First-principles data

Compound, Symmetry, System, Theory, Remark, Result, experiment
zirconium nickel silicide (ZrNiSi₃), Cmmm, -, MACE-MPA-0 (machine-learned potential), -, atomic volume 15.3 Å3/atom, -
CrPd₂ intermetallic, P2₁/m, +1.2% equibiaxial strain in (001), DFT (PBEsol), -, maximum distance from Pd to its first-shell neighbors 2.768 Å; out-of-plane strain normal to (001) -1.375 %, -
Cs₄Au₂PBi, Amm2, -, DFT (PBEsol), -, G_Hill 4.94 GPa; Young's modulus (Voigt–Reuss–Hill average) 13.43 GPa; Poisson's ratio (Voigt–Reuss–Hill average) 0.359; isotropic aggregate VP 1.883 km/s; isotropic aggregate VS 0.883 km/s, -
Mg2GeTe4, I-42m, -, RS-DDH, -, calculated Eg^dir 2.278 eV, -
CoPtNi2Al4, P4mm, -, DFT (PBEsol), -, calculated energy band gap 0.00 eV, -
silver copper aluminum selenide (Ag₂CuAlSe₄), I-4, "uniaxial strain ∥ [001]: +3.6%, transverse dimensions constant", DFT (PBEsol), -, DOS near EF (about ±0.2 eV) 0.740 states/eV per atom; strain energy per atom 6.526 meV atom⁻¹; longitudinal stress in uniaxial tension (+) or compression (−) 2.524 GPa, -
V₅WRu₄ intermetallic, P4/mmm, -, r2SCAN meta-GGA, -, ΔHf -0.28 eV atom⁻¹, -
Y₂HfTiZn₁₂ intermetallic, P-6m2, -, MACE-MPA-0 (machine-learned potential), -, ΔHf -0.23 eV atom⁻¹, -
AsInS2, R3m, -, DFT (PBEsol), without LO-TO splitting, highest-frequency Γ mode without LO–TO splitting 280 1/cm, -
TiPd4Ge3, I4/mmm, -, r2SCAN meta-GGA, -, compression modulus 146 GPa, -
CuAgC₄N₆, Amm2, +1% equibiaxial strain in (001), r²SCAN0, -, calculated energy band gap 4.60 eV, -
Ti₅Ru₆Al intermetallic, Immm, -, HSE06 hybrid DFT, -, DOS near EF (about ±0.4 eV) 0.221 states/eV per atom, -
Y₄Ag₂ZnGa intermetallic, R-3m, -, r²SCAN-L, -, DOS near EF (about ±0.2 eV) 0.751 states/eV per atom, -
gamma-zirconium monohydride, -, -, DFT-LDA, -, minimum optical phonon frequency ω_min at the Γ point (imaginary modes negative) 143.2 1/cm, -
FeV2InN, P4/mmm, spins parallel, DFT (PBEsol), -, largest single-site spin moment (m_max) 1.623 Bohr magnetons; DOS near EF (about ±0.4 eV) 0.978 states/eV per atom; spin polarization near the Fermi level -16.22 %, -
Ru₄NiCu₃Al₈ intermetallic, Amm2, +1% equibiaxial strain in (010), BEEF-vdW, -, calculated energy band gap 0.00 eV, -
Sc₂SbTe, R-3m, -, r2SCAN meta-GGA, -, θD from elastic constants 302.2 K, -
PdPtSe₂O₆, P-1, -, r²SCAN+rVV10, -, me* 1.49 m_0, -
calcium iron gallium carbide (Ca₂Fe₂Ga₂C), C2/m, -, DFT (PBEsol), -, net spin moment 0.08 μB per atom, -
M'-type lutetium tantalate, -, -1% equibiaxial strain in (100), r2SCAN meta-GGA, -, harmonic average of the effective mass of holes over crystal directions 1.903 m_0; strain energy per atom 2.653 meV atom⁻¹; average in-plane stress (tensile positive) -2.961 GPa, -
MnFe₂Co₄Pt₂ intermetallic, P3m1, -1% equibiaxial strain in (0001), HSE06 hybrid DFT, "doubtful: the cells may be in different spin or electronic states, so their differences needn't come from the stated change", DOS near EF (about ±0.2 eV) 0.314 states/eV per atom; spin polarization near the Fermi level -23.49 %; largest single-site spin moment (m_max) 3.639 Bohr magnetons, -
lanthanum aluminum oxide (LaAlO), P4/nmm, -, r2SCAN meta-GGA, -, DOS near EF (about ±0.2 eV) 0.496 states/eV per atom, -
Cu₅Sn intermetallic, R32, sheared by +2.25% between the [1-100] and [0001] axes, optB88-vdW, -, calculated energy band gap 0.00 eV, "unstrained Cu5Sn (phase not stated): band gap 0 eV (metallic, no gap)"
USb2, P4/nmm, +1% uniaxial strain along [110], HSE06 hybrid DFT, -, net spin moment 0.00 μB per atom, -
Hf₄TiSSe₉, P3m1, -, r²SCANh, -, calculated energy band gap 0.81 eV, -
hafnium tantalum chromium carbide (HfTa₂CrC₄), C2/m, -, MACE-MPA-0 (machine-learned potential), -, G_Hill 186.3 GPa; Young's modulus (Voigt–Reuss–Hill average) 460.8 GPa; Poisson's ratio (Voigt–Reuss–Hill average) 0.236; isotropic aggregate VP 6.643 km/s; isotropic aggregate VS 3.904 km/s; θD from elastic constants 581.5 K, -
Y₂ScZn₆Al₆ intermetallic, Fmmm, uniaxial strain ∥ [001]: -2.4%, PET-OMat-S (machine-learned potential), -, atomic volume 18.0 Å3/atom, -
YScCO, P6₃mc, at the lattice parameters of YAlCO, r2SCAN meta-GGA, -, average nearest-neighbor distance ⟨dNN⟩ 2.059 Å; mean first-shell distance ⟨R⟩ for the Sc site 1.953 Å, -
Zr₃VS₃Se₅, P3m1, -, GAM, doubtful: it includes the strain energy of another functional's geometry, ΔHf -0.61 eV atom⁻¹, -
iron gallium nitride (Fe₆Ga₂N), P4/mmm, +2.4% equibiaxial strain in (001), r2SCAN meta-GGA, -, DOS near EF (about ±0.2 eV) 0.661 states/eV per atom; spin polarization near the Fermi level -53.53 %; largest single-site spin moment (m_max) 2.718 Bohr magnetons, -
potassium cobalt oxide (KCoO₂), P6₃/mmc, -, AM05, -, elastic stiffness constant C33 253.8 GPa; elastic stiffness constant C44 67.71 GPa; Poisson's ratio (Voigt–Reuss–Hill average) 0.255; isotropic aggregate VP 7.050 km/s; isotropic aggregate VS 4.045 km/s; θD from elastic constants 603.5 K, -
gallium niobate, C2/m, uniaxial strain ∥ [100]: +1.5%, HSE06 hybrid DFT, -, calculated Eg^dir 5.546 eV; strain energy per atom 1.420 meV atom⁻¹; longitudinal stress in uniaxial tension (+) or compression (−) 2.462 GPa, -